Calculated properties

When Li$_3$Zn(CO$_3$)(PO$_4$) [P2$_1$] is calculated with r²SCAN, the energy above hull is 38 meV/atom, the cohesive energy is 5.01 eV/atom and the density is 3.02 g/cm³.